With r2SCAN meta-GGA, we obtain for Al substituting for Cd in MgCdZnS3 (space group C2) (1 in 5) a unit-cell parameter a of 5.640 Å, a b of 16.87 Å, a c-axis lattice parameter of 3.999 Å, an average distance from the dopant site to its 4 nearest neighbors of 2.288 Å and a relative change in volume per atom of -0.266 %.